DFT results

Formula, Case, Theory, Remark, Result
Al–As bond oxidation in Al(OH)2(H2O)-AsH2 (AlAs cluster model) by aqueous H2O2, "3 further explicit waters, etchant at 1 mol/L, multistep oxidation", LC-ωPBE-D3(BJ)/SMD//B3LYP-D4, "this method missed its lab check; the metal has fewer neighbors than in many solids, so may react far more easily than its film; the metal may hold too few waters; ωB97M-V's barriers on metals are below measured ones", "Gibbs energy barrier at 25 °C (largest rise from the reactants or any minimum reached first) 75.3 kJ/mol; log10 of the Eyring rate per bond in s⁻¹ (25 °C, 1 mol/L of etchant) -0.4"
the aqueous oxidation of the Si-H bond of SiH2(SiH3)-H (a cluster model of silicon) by H2O2 with HF, "3 further explicit waters, etchant at 1 mol/L, its parts already together, multistep oxidation", ωB97M-V/SMD//B3LYP-D4, this method missed its lab check, "Gibbs energy barrier at 25 °C (largest rise from the reactants or any minimum reached first) 140.6 kJ/mol; log10 of the Eyring rate per bond in s⁻¹ (25 °C, 1 mol/L of preassociated etchant) -11.8"
OH⁻-induced splitting of the Si–N bond of the water-solvated silicon nitride cluster Si(OH)3-NHSiF3, "3 further explicit waters, etchant at 1 mol/L, associative path", PBE0-D3(BJ)/SMD//B3LYP-D4, this method missed its lab check; ωB97M-V's Si-N barriers are far below those from measured etch rates, "Gibbs energy barrier at 25 °C (largest rise from the reactants or any minimum reached first) 67.4 kJ/mol; log10 of the Eyring rate per bond in s⁻¹ (25 °C, 1 mol/L of etchant) 1.0"